Substitutional phosphorus on the sulfur site (PS) in HP2-silicon disulfide in P2$_{1}$/c, No. 14 (Wyckoff position 4e (0.41, 0.14, 0.58), at the chemical potential limit most favorable to the defect) was studied in r2SCAN with HSE06 band edges, where its midgap formation energy equals 1.20 eV.
Within DFT-r2SCAN, the (100) surface of Y2MnZnC in P4/mmm (ending in YZn over YMnC) is found to have a work function of 3.1 eV.
Within r2SCAN with HSE06 band edges, an oxygen-on-selenium antisite defect (OSe) in YScO$_{2}$Se in P2$_{1}$/m, No. 11 is found to have a free-to-bound emission linewidth at 300 K (hole capture in charge state -1) of 0.48 eV.
Within r2SCAN+rVV10 with HSE06 band edges, a cadmium-on-barium antisite defect (CdBa) in CaAl2Si2-type BaCd$_{2}$As$_{2}$ in P$\bar{3}$m1, No. 164 (defect formation energy minimized over growth conditions) is found to have a midgap formation energy of 0.51 eV.
Within r2SCAN with HSE06 band edges, substitutional magnesium on the scandium site (MgSc) in double perovskite Ca$_{2}$ScSbO$_{6}$ (remark: further charges may be stable) is found to have an acceptor level (1−/0) above E$_{v}$ of 1.10 eV and an acceptor level (1−/0) below E$_{c}$ of 4.69 eV.
Within DFT-HSE06, S on N's site in Sr3BN3 in P4/mmm (site 1c at 0.5 0.5 0) is found to have a donor level (0/1+) below E$_{c}$ of 0.01 eV.
a Ba$_{2}$MgB$_{6}$O$_{12}$(0001) slab in R$\bar{3}$, No. 148 (outermost layer Ba, subsurface B$_{3}$O$_{6}$) was studied in DFT-r2SCAN, where its surface formation energy equals 0.6 J/m².
Within r2SCAN with HSE06 band edges, the beryllium self-interstitial (Be$_{\mathrm{i}}$) in MgBe$_{2}$S$_{3}$ in Cc, No. 9 is found to have an acceptor level (1−/0) above E$_{v}$ of 3.71 eV, an acceptor level (1−/0) below E$_{c}$ of 0.40 eV, a double acceptor level (2−/1−) above E$_{v}$ of 4.09 eV and a double acceptor level (2−/1−) below E$_{c}$ of 0.02 eV.
An aluminum–silicon defect pair (AlIn–SiIn) in bixbyite indium oxide in Ia$\bar{3}$, No. 206 was studied in DFT-HSE06 (remark: shallow levels aren't counted), where its minimum stable charge equals 1 e.
Within r2SCAN+rVV10 with HSE06 band edges, interstitial hydrogen (H$_{\mathrm{i}}$) in Sb$_{2}$S$_{3}$ (antimony trisulfide) in C2/m, No. 12 (defect formation energy minimized over growth conditions) is found to have a formation energy at the VBM for charge state +1 of -0.04 eV and a formation energy at the VBM for charge state -1 of 2.56 eV.
Within r2SCAN+rVV10, a Ba$_{2}$LaAlSe$_{5}$(100) slab in Cmc2$_{1}$, No. 36 (outermost layer Ba$_{2}$LaAlSe$_{5}$, subsurface Ba$_{2}$LaAlSe$_{5}$) is found to have a filled surface-state level above E$_{v}$ of 0.29 eV and a mean in-plane tensile surface stress of 0.3 N/m.
Within DFT-r2SCAN, interstitial Cu in monoclinic HfO2 in P21/c is found to have a triple donor level (2+/3+) above E$_{v}$ of 0.31 eV, a double donor level (1+/2+) above E$_{v}$ of 1.68 eV and a transition level (1−/1+) above E$_{v}$ of 4.02 eV.